Computed values

ZrTiAg (P4/mmm)
functional: optB86b-vdW
average volume per atom: 19 Å^3/atom

TiAu5 (Cmmm), at 10 GPa
functional: PBEsol
net spin moment: 0.1 μ_B/atom

NiBaGe (P4/nmm, No. 129), in the unit cell of CaNiGe
functional: HSE06
calculated E_g: 0.0 eV

silver aluminium telluride (P3m1, No. 156)
functional: r²SCAN
remark: doubtful
static k value: 28

NiCuGe3O8 (Cm, No. 8), -1.5% equibiaxial strain in (100)
functional: HISS
calculated E_g: 4.7 eV

Ti3SiC (Pm-3m, No. 221)
functional: PBEsol
density of states within about 0.2 eV of the Fermi energy: 0.949 states/eV per atom
Hill-averaged shear modulus G_H: 50.24 GPa
Young's modulus (Voigt–Reuss–Hill average): 137.5 GPa
stiffness matrix element C11: 263.1 GPa
stiffness matrix element C12: 130.3 GPa
stiffness matrix element C44: 41.63 GPa

IrRbSe2 (P-3m1, No. 164)
functional: PET-OMat-S (machine-learned potential)
lowest optical-branch frequency at the BZ center (negative for an imaginary mode): 61.47 1/cm
average lattice thermal conductivity at 300 K: 8.332 W m⁻¹ K⁻¹
phonon thermal conductivity perpendicular to the c-axis at 300 K: 11.45 W m⁻¹ K⁻¹
c-axis phonon thermal conductivity κ_ph at T = 300 K: 2.094 W m⁻¹ K⁻¹
mean phonon thermal conductivity κ_ph at 300 K, excluding phonon-isotope scattering: 8.566 W m⁻¹ K⁻¹

CdNa2STe (P3m1, No. 156)
functional: PBEsol
bulk modulus B: 28 GPa

magnesium hexafluorogermanate (Fm-3m, No. 225)
functional: PBEsol
bulk modulus B: 82 GPa

ThNa2Br6 (P-31m, No. 162)
functional: HSE06+D3(BJ)
stiffness matrix element C13: 7.32 GPa
stiffness matrix element C33: 22.68 GPa
stiffness matrix element C44: 5.73 GPa
Poisson's ratio (Hill): 0.280

PtTi2S4Se2 (P3m1, No. 156)
functional: r2SCAN+D3(BJ)
remark: without LO-TO splitting
ω_max(Γ): 373 1/cm

ordered Ga0.25Al0.75Sb (Cm, No. 8)
functional: PBEsol
Hill-averaged shear modulus G_H: 28.68 GPa
Young's modulus (Voigt–Reuss–Hill average): 72.93 GPa
Poisson's ratio (Hill): 0.272
estimated Vickers hardness (empirical correlation): 4.330 GPa
v_L (polycrystal): 4.487 km s⁻¹